DFT results

* Y24La7PbO48 (R-3): hybrid DFT (HSE06) enthalpy of formation -3.56 eV/atom